Computed values

[ωB97M(2) with measured sublimation enthalpies and rev-vdW-DF2's formation energy of the solid] reaction Ti(CH3CH(CH3)O)4(g) + 2 SiCl4(g) + 2 H2(g) → TiSi2(s) + 4 CH3C(CH3)O(g) + 8 HCl(g) (remark: the same calculation in ωB97M-V missed its lab check): reaction enthalpy at 298 K = 10.65 eV
[HSE06 on r2SCAN geometries] amorphous InGaZnO_x (In/Ga/Zn molar ratio 4/1/1), In atom (neighbours O at 2.02, 2.12, 2.25 and 2.43 Å; H at 1.80 Å; nearest metal In at 3.27 Å; 1.8 Å from the defect) at an O vacancy holding one H (charge 0; as H on metal; the missing O was bonded to 3 In and 1 Ga; nearest metals In at 2.1 Å, In at 2.4 Å, Ga at 2.6 Å, In at 3.0 Å and In at 3.0 Å) (remark: a learned potential made the glass; this form is never the stable one in HSE06): net s spin on the atom (in its PAW sphere) = 0.005 electrons, net p spin on the atom (in its PAW sphere) = 0.005 electrons, net d spin on the atom (in its PAW sphere) = 0.001 electrons
[transition-state theory on optB88-vdW//r2SCAN+rVV10] a-Al2O3 slab with 7.2 surface OH per nm², reaction O-H* + Mo(NtBu)2(NMe2)2 → O-Mo(NtBu)2(NMe2)* + HNMe2 (Mo(NtBu)2(NMe2)2 = bis(tert-butylimido)bis(dimethylamido)molybdenum) at a full inhibitor layer of (dimethylamino)trimethylsilane (bound by SiMe3(NMe2) + H* → SiC3H9* + C2H7N; 2.7 per nm²), less one molecule per cell,, 1.11 nm² supercell, gas pressure 10 Pa (remark: not checked against measurements; a surface atom is drawn up, over an unknown barrier; crowded by its periodic images; from a constrained structure, not a true saddle; one patch of a glass that a learned potential made; the slab has a lower form; the true top may be higher; with estimated vibrations): log10 of the net rate per site in s⁻¹, ignoring competing reactions (150 °C) = -0.7, log10 of the net rate per site in s⁻¹, ignoring competing reactions (250 °C) = -0.8, log10 of the net rate per site in s⁻¹, ignoring competing reactions (350 °C) = -1.6
[PW6B95-D3(BJ)//ωB97X-D3(BJ)] gas-phase proton-transfer reaction SiH2Cl2 + HCOOH → SiH2ClOCHO + HCl (remark: the same calculation in ωB97M-V missed its lab check on activation energies): activation enthalpy at 298 K (from separated reactants, singlet path) = 60.5 kJ/mol
[LAK + Landauer transport] the bcc Mo(110) / C40 NbSi2(0001) junction, listed from the bottom up, matched at 11:4 surface cells, strained by up to 2.4%, each crystal's close-packed rows turned from the last one's by 11° (remark: the same calculation in r2SCAN missed its lab check on sharp joins of pure metals; an idealized interface): specific resistance = 2.34 fΩ m², mean electron reflection probability (incident from the lower Mo) = 78.4 %, mean electron reflection probability (incident from the upper NbSi2) = 31.8 %, Landauer conductance per area = 0.2356 ×10¹⁵ S/m²
[HSE06-D3(BJ) on r2SCAN+rVV10 geometries] one Ar atom on free-standing monolayer 1H-MoS2 with two neighbouring S vacancies in the upper face, in its physisorption well on the upper side: computed gap between the filled and empty levels at Γ (in a periodic sheet of 79 atoms) = 1.47 eV
[HSE06 on r2SCAN geometries] amorphous InGaZnO_x (In/Ga/Zn molar ratio 3/1/1), In atom (bonded to 5 O at 2.06 to 2.21 Å), no defects, quench #4 (remark: such values missed their lab check, which had only other elements; a learned potential made the glass): quadrupole coupling C_Q of ¹¹⁵In = 224 MHz
[r2SCAN meta-GGA] amorphous gallium zinc oxide with an atomic Ga:Zn ratio of 1:1, Ga atom (bonded to 5 O; 3.24 Å from the defect) at interstitial H (charge -1; as H on metal; nearest metals Ga at 1.6 Å, Zn at 2.4 Å, Ga at 3.0 Å, Ga at 3.2 Å and Zn at 3.3 Å) (remark: not checked against measurements; a learned potential made the glass; usually not the lowest form at this charge; without the cell's charged background, about 0.2 eV higher per unit of positive charge; with the core hole its sign may differ): initial-state Ga 1s binding-energy shift (relative to its element's mean in the defect-free film) = -0.37 eV, initial-state Ga 1s binding-energy shift (relative to the same atom without the defect) = 0.03 eV
[rev-vdW-DF2] TiHBr3(ads) → TiBr3(ads) + H(ads) on Al-terminated Al3Ti(110): Ti-H distance in the transition state (breaking bond) = 2.89 Å, magnitude of the transition state's imaginary frequency (rigid slab) = 545 cm-1, net Bader charge on the adsorbate in the transition state = -1.69 e, zero-point correction to the forward barrier = -0.09 eV
[ωB97M-V/SMD//B3LYP-D4] intermediate in the aqueous cleavage of the Ge-Cl bond of Ge(OH)3-Cl by HF2⁻, 3 further explicit waters, etchant at 1 mol/L, associative path; at this point: adduct: Ge-Cl Wiberg bond order (bond to the leaving group) = 0.55, intrinsic atomic orbital charge on the central Ge = 1.66 e, intrinsic atomic orbital charge on the leaving Cl = -0.55 e, Ge-F Wiberg bond order (new bond) = 0.49
[ωB97M-V//PBE0-D3(BJ)] gas-phase reaction Al(vinyl)3 → AlH(vinyl)2 + C2H2 (remark: not checked against measurements): activation enthalpy at 298 K (one step) = 197.9 kJ/mol, Gibbs energy of activation at 298 K and 1 bar (one step) = 196 kJ/mol, Gibbs energy of activation at 500 K and 1 bar (one step) = 193 kJ/mol, Gibbs energy of activation at 700 K and 1 bar (one step) = 190 kJ/mol
[optB88-vdW on rev-vdW-DF2 geometries] pristine Cu(100), ordered monolayer of the thiol C11H24OS (R-SH → RS* + ½ H2, R = 11-hydroxyundecyl), surface density 3.94 molecules per nm², 1 in each cell (remark: this kind of calculation missed its lab check; without the metal adatoms that real thiolates bind; such changes were mostly too negative; noisy by about 0.05 eV): change in work function on coating = -1.52 eV
[r2SCAN+rVV10] rutile TiO2 with 2 Y for Ti and 1 O vacancy in 8 formula units, lowest arrangement found, (110) film at 0% biaxial strain, space group Imm2 (remark: not checked against measurements; for one orientation of the dopants): strain energy relative to the stress-free cell = 0.0 meV per formula unit, mean in-plane stress (positive if tensile) = 0.0 GPa
[LAK on r2SCAN geometries] amorphous indium zinc oxide with an atomic In:Zn ratio of 1:5, O atom (bonded to 1 In and 3 Zn at 1.97 to 2.15 Å), no defects, quench #1 (remark: such values missed their lab check; a learned potential made the glass): quadrupole coupling C_Q of ¹⁷O = 2.18 MHz
[r2SCAN meta-GGA] amorphous InGaZnO_x (In/Ga/Zn molar ratio 1/2/1), O atom (bonded to 1 In and 2 Zn; 3.29 Å from the defect) at an O vacancy (charge +2; the missing O was bonded to 2 Ga and 1 Zn; nearest metals Zn at 2.1 Å, Ga at 2.7 Å, Ga at 2.9 Å, Ga at 3.3 Å and Ga at 3.3 Å) (remark: such values missed their lab check; a learned potential made the glass; includes a lasting rearrangement of the glass): quadrupole coupling C_Q of ¹⁷O = 4.81 MHz, field-gradient asymmetry η = 0.56
[r2SCAN meta-GGA] amorphous indium zinc oxide with an atomic In:Zn ratio of 1:3, O atom (bonded to 2 In and 2 Zn; 3.54 Å from the defect) at an O vacancy (charge 0; the missing O was bonded to 2 In and 2 Zn; nearest metals Zn at 1.6 Å, Zn at 1.8 Å, In at 1.9 Å, In at 2.8 Å and Zn at 2.9 Å) (remark: such values missed their lab check; a learned potential made the glass): quadrupole coupling C_Q of ¹⁷O = 1.57 MHz, field-gradient asymmetry η = 0.50
[DFT (PBEsol)] monoclinic (P21/c) HfO2 with Sm on 18.8% of the cation sites and compensating vacancies on 4.69% of the O sites, stress-free, one quasi-random Hf26Sm6O61 cell: mean static permittivity (at fixed strain) = 18.1, lowest principal static permittivity (at fixed strain) = 16.0, middle principal static permittivity (at fixed strain) = 18.7, highest principal static permittivity (at fixed strain) = 19.7
[RPBE//rev-vdW-DF2] HN(CH3)2 on the γ-TiAl(110) surface terminated by Al (remark: the same calculation in rev-vdW-DF2 missed its lab check on binding energies): harmonic free energy of adsorption at 10 Pa (200 °C) = 0.74 eV, harmonic free energy of adsorption at 10 Pa (300 °C) = 0.99 eV, harmonic free energy of adsorption at 10 Pa (400 °C) = 1.24 eV
[r2SCAN meta-GGA] monoclinic hafnia, cerium at the hafnium position: unpaired electrons (charge 0) = 0.0, unpaired electrons (charge -1) = 1, local moment on the Ce atom (charge -1, in its PAW sphere) = 0.93 μB
[harmonic transition-state theory on optB88-vdW//rev-vdW-DF2] reaction Al(CH3CH(CH2)CH3)3Cl* + Ni(tmeda)Cl* → Ni(CH3CH(CH2)CH3)(tmeda)Cl* + Al(CH3CH(CH2)CH3)2Cl* on Al/Ni-terminated NiAl(110), tmeda: tetramethylethylenediamine (remark: the same calculation in rev-vdW-DF2 missed its lab check on barriers; only an estimate, as no saddle converged; further bonds break past the saddle): log10 of the forward rate constant in s⁻¹ (200 °C, per site at unit coverages) = -8.7, log10 of the forward rate constant in s⁻¹ (300 °C, per site at unit coverages) = -4.8, log10 of the forward rate constant in s⁻¹ (400 °C, per site at unit coverages) = -2.0, log10 of the backward rate constant in s⁻¹ (300 °C, per site at unit coverages) = -2.4
[RPBE//rev-vdW-DF2] Ta(HN(CH3)2)(N(CH3)2)2N adsorbed on N-terminated ε-TaN(10-11) (remark: the same calculation in rev-vdW-DF2 missed its lab check): formation energy (against Ta(s), CH4(g), NH3(g) and H2(g)) = 4.12 eV
[scalar-relativistic r2SCAN] isolated neutral Ga–In atom pair, classical trajectories on the repulsive branch of the lowest potential curve found, In impinging on stationary Ga, laboratory impact energy (remark: not checked against measurements): nuclear stopping cross section (at 265 eV) = 555 eV Å², nuclear stopping cross section (at 794 eV) = 1080 eV Å², nuclear stopping cross section (at 2647 eV) = 1960 eV Å², nuclear stopping cross section (at 7940 eV) = 3100 eV Å²
[r2SCAN meta-GGA] amorphous In-Ga-Zn oxide (In:Ga:Zn = 2:3:1), In atom (neighbours O at 2.17, 2.18, 2.19, 2.21 and 2.36 Å; H at 1.98 Å; nearest metal In at 2.98 Å; 1.98 Å from the defect) at an O vacancy holding one H (charge 0; as H on metal; the missing O was bonded to 1 In and 2 Ga; nearest metals Ga at 1.8 Å, Ga at 1.9 Å, In at 2.2 Å, Ga at 3.5 Å and Ga at 3.8 Å) (remark: a learned potential made the glass; this form is never the stable one in HSE06): net s spin on the atom (in its PAW sphere) = 0.007 electrons, net p spin on the atom (in its PAW sphere) = 0.009 electrons, net d spin on the atom (in its PAW sphere) = 0.003 electrons
[DFT (PBEsol)] anatase TiO2 with 1 Pb for Ti and 1 O vacancy in 8 formula units, lowest arrangement found, stress-free, space group Cm, the ideal anatase cell's axes a ≤ b (remark: not checked against measurements; the anatase cell is partly reconstructed; an anion lies between two sites, so this means little; includes local shifts around the defects): mean polar displacement of Ti along a = 0.000 Å, mean polar displacement of Ti along b = 0.145 Å, mean polar displacement of Ti along c = 0.145 Å
[ωB97X-D3(BJ)] gaseous MoMeF5⁺, doublet, rearranged, cation of: pentafluoro(methyl)molybdenum: Mo-C distance = 3.378 Å, shortest Mo-F distance = 1.772 Å
[DFT-LDA] (La, W) co-doped monoclinic ZrO2 (P21/c) with 6.25% La and 3.12% W on the cation sites, fully relaxed, single Zr29La2WO64 SQS (remark: not checked against measurements): mean optical permittivity = 5.37
[ωB97M-V//ωB97X-D3(BJ)] gas-phase ligand exchange between ScCl3 and SiH2I2 to form ScCl2I and SiH2ClI: Eckart tunneling factor at the highest transition state (100 °C) = 1, Eckart tunneling factor at the highest transition state (200 °C) = 1, Eckart tunneling factor at the highest transition state (300 °C) = 1, Eckart tunneling factor at the highest transition state (400 °C) = 1
[HSE06 on r2SCAN geometries] amorphous InGaZnO4 of low density (4.75 g/cm³), O atom (bonded to 2 In and 1 Zn; 3.50 Å from the defect) at an O vacancy holding two H (charge +2; as one H on metal and a hydroxyl; the missing O was bonded to 1 In and 3 Zn; nearest metals Zn at 1.9 Å, In at 1.9 Å, Zn at 2.0 Å, Zn at 3.1 Å and Zn at 3.2 Å) (remark: such values missed their lab check; a learned potential made the glass): quadrupole coupling C_Q of ¹⁷O = -4.89 MHz
[r2SCAN+rVV10//rev-vdW-DF2] SiI(ads) on Mo(321) (remark: the same calculation in rev-vdW-DF2 missed its lab check): formation energy (against SiH4(g), HI(g) and H2(g)) = -2.34 eV
[ωB97M-V//ωB97X-D3(BJ)] gas-phase dissociative ionization e⁻ + acnac → CH3CCHC(O)CH3⁺ + NMe + 2 e⁻, parent molecule: the neutral radical of the 4-methylamino-3-penten-2-onato ligand (remark: not checked against measurements): thermochemical threshold energy at 0 K = 11.45 eV
[PBEsol on r2SCAN geometries] VN (vanadium mononitride) (space group P-6m2), tungsten at the vanadium position, chemical-potential range limited by precipitation of the pure elements or by vacancies forming spontaneously, without other compounds as competing phases (remark: not checked against measurements): solution energy (V-rich, W from bulk W) = 1.24 eV, solution energy (N-rich, W from bulk W) = -1.51 eV
[HSE06 on r2SCAN geometries] amorphous InGaZnO_x (In/Ga/Zn molar ratio 3/2/1), O atom (bonded to 2 In, 1 Ga and 1 Zn at 1.94 to 2.18 Å), no defects, quench #1 (remark: such values missed their lab check; a learned potential made the glass): quadrupole coupling C_Q of ¹⁷O = -2.59 MHz